Calculated properties

| Compound | Symmetry | Method | Result |
|---|---|---|---|
| SnLi₂S₃ | Cc | DFT-HSE06 | formation enthalpy -1.0 eV per atom |
| La₄Mg₄N₄SO₃ | Cm | DFT-r2SCAN | me* 0.45 m₀ |